* RbBiF4 [Pnma], (111) surface: r2SCAN γ_surf 0.34 J/m^2
* Ni₃SiTa₂ Laves phase(112̄1) surface: r2SCAN γ_surf 2.78 J/m^2
* CsS₆Sn₄Tl₃(221̄) surface [P1̄]: r2SCAN+rVV10 (remark: perhaps lowered by a distortion) γ_surf 0.32 J/m^2
* Ba₃GeMgN₄(111) surface [Pnna]: r2SCAN γ_surf 0.82 J/m^2
* O₅Sc₂Zn₂(112̄0) surface [R3m]: r2SCAN γ_surf 1.08 J/m^2
* CrN₁₂Sn₅Zn₅(100) surface [Pc], spin-paired calculation: r2SCAN (remark: may be polar) γ_surf 1.34 J/m^2
* trithorium tetranitride(321) surface [I4̄3d]: r2SCAN γ_surf 1.37 J/m^2
* As₃Be₂PSi₂(210) surface [C2]: r2SCAN γ_surf 1.10 J/m^2
* C₈Nb₄Ti₃W(011̄2) surface [R3̄m]: r2SCAN γ_surf 1.54 J/m^2
* P₅Sc₄Zr(101̄2) surface [P6₃/mmc]: PBEsol γ_surf 1.48 J/m^2
* BaHfKO₆W(100) surface [F4̄3m]: r2SCAN+rVV10 γ_surf 1.37 J/m^2
* SrCrO4 [P21/c], (110) surface, no spin: r2SCAN γ_surf 0.36 J/m^2
* O₆Sn₂Th(010) surface [C2/m]: r2SCAN γ_surf 1.21 J/m^2
* CdCs₆Pb₆Tl₆(134̄1) surface [R3̄]: r2SCAN (remark: perhaps lowered by a distortion) γ_surf 0.22 J/m^2
* As₄CdGa₂Ge(120) surface [Pmn2₁]: r2SCAN+rVV10 γ_surf 0.69 J/m^2
* Na2Li2B2O5 [Cmcm], (110) surface, another cut: r2SCAN (remark: may be polar) γ_surf 0.86 J/m^2
* GaAl2P3 [Cc], (010) surface: r2SCAN γ_surf 0.96 J/m^2
* Bi₂O₆S(001) surface [C2/c]: r2SCAN γ_surf 0.44 J/m^2
* F₇PSi(221) surface [P2₁3]: r2SCAN γ_surf 0.04 J/m^2
* NaAu [Fm-3m], (311) surface: r2SCAN (remark: may be polar) γ_surf 0.36 J/m^2
* Ag₄Ba₃Sr₃Te₁₄(101̄2) surface [P6₃/m]: r2SCAN+rVV10 (remark: perhaps lowered by a distortion) γ_surf 0.50 J/m^2
* Cl₅GaHg₂(110) surface [P2/c]: r2SCAN+rVV10 γ_surf 0.18 J/m^2
* dicopper trioxide(111) surface [Fdd2]: r2SCAN+U (remark: may be polar) γ_surf 0.80 J/m^2
* Ga₂GeMgN₄(230) surface [Pmn2₁]: r2SCAN γ_surf 1.84 J/m^2
* GeO₆Sr₂Zr(100) surface [Fm3̄m]: r2SCAN γ_surf 1.26 J/m^2
* YAlO [P4/nmm], (102) surface: r2SCAN (remark: perhaps lowered by a distortion) γ_surf 0.90 J/m^2
* Al₃As₃MgTe(110) surface [Pmn2₁]: r2SCAN γ_surf 0.56 J/m^2
* B₂Ba₃O₁₂Ti₃(0001) surface [P6̄2m]: r2SCAN γ_surf 0.75 J/m^2
* perovskite manganese(II) titanate(111) surface: r2SCAN+U γ_surf 1.30 J/m^2
* chalcopyrite GaInSb₂(102) surface: r2SCAN+rVV10 γ_surf 0.61 J/m^2
* CdCs₄Sn₂Zn(103) surface [P4₂/m]: r2SCAN+rVV10 (remark: may be polar) γ_surf 0.32 J/m^2
* GeMg₂Sb₄Sn(114) surface [I4̄]: r2SCAN (remark: may be polar) γ_surf 0.59 J/m^2